{"formula": "bare monoclinic HfO2(-111)", "case": "reaction Hf* + 2 Al(C2H5)3(g) → [2 Al in Hf's place, with 2 C2H5 adsorbed]* + Hf(C2H5)4(g) at a top Hf atom (originally bonded to 6 O), 1.31 nm² cell", "xc": "HSE06-D3(BJ)//r2SCAN+rVV10", "remark": "not checked against measurements; a state may be metastable", "energy change of the conversion reaction [eV]": -0.93}
{"formula": "clean CaO(100)", "case": "reaction Ca* + B(CH3)3(g) → [1 B in Ca's place, with 1 CH3 adsorbed]* + Ca(CH3)2(g) at a top Ca atom (originally bonded to 5 O), surface unit cell of 1.37 nm²", "xc": "r2SCAN+rVV10", "remark": "not checked against measurements", "energy change of the conversion reaction [eV]": 4.68}
{"formula": "clean TiO2(110) (rutile)", "case": "reaction Ti* + SiF4(g) → [1 Si in Ti's place]* + TiF4(g) at a top Ti atom (originally bonded to 5 O), surface unit cell of 1.15 nm²", "xc": "RPBE//r2SCAN+rVV10", "remark": "not checked against measurements; sensitive to the slab's thickness", "energy change of the conversion reaction [eV]": 0.49}
{"formula": "uncovered monoclinic ZrO2 (-111)", "case": "reaction Zr* + TiF4(g) → [1 Ti in Zr's place]* + ZrF4(g) at a top Zr atom (originally bonded to 6 O), surface unit cell of 1.33 nm²", "xc": "rev-vdW-DF2//r2SCAN+rVV10", "remark": "not checked against measurements", "energy change of the conversion reaction [eV]": 0.69}
{"formula": "bare MgO(100)", "case": "reaction Mg* + NbCl5(g) → [1 Nb in Mg's place, with 3 Cl adsorbed]* + MgCl2(g) at a top Mg atom (originally bonded to 5 O), 1.41 nm² cell", "xc": "HSE06-D3(BJ)//r2SCAN+rVV10", "remark": "not checked against measurements", "energy change of the conversion reaction [eV]": -1.83}
{"formula": "adsorbate-free β-Ga2O3(010)", "case": "reaction Ga* + ZrCl4(g) → [1 Zr in Ga's place, with 1 Cl adsorbed]* + GaCl3(g) at a top Ga atom (originally bonded to 3 O), surface unit cell of 1.37 nm²", "xc": "rev-vdW-DF2//r2SCAN+rVV10", "remark": "not checked against measurements; the surface is metastable, as it has a lower form", "energy change of the conversion reaction [eV]": -2.21}
{"formula": "bare α-Al2O3(0001)", "case": "reaction Al* + BCl3(g) → [1 B in Al's place]* + AlCl3(g) at a top Al atom (originally bonded to 3 O), 1.37 nm² cell", "xc": "rev-vdW-DF2//r2SCAN+rVV10", "remark": "not checked against measurements", "energy change of the conversion reaction [eV]": -1.66}
{"formula": "bare rutile SnO2(110)", "case": "reaction Sn* + HfCl4(g) → [1 Hf in Sn's place]* + SnCl4(g) at a top Sn atom (originally bonded to 5 O), 1.29 nm² cell", "xc": "rev-vdW-DF2//r2SCAN+rVV10", "remark": "not checked against measurements; sensitive to the slab's thickness", "energy change of the conversion reaction [eV]": -0.97}